Simulation summary

PET-OMAD-S (machine-learned potential) predicts that arsenic at the germanium position in ordered Sn0.5Ge0.5 [No. 186] (1 in 18) has a substitution energy of -0.11 eV.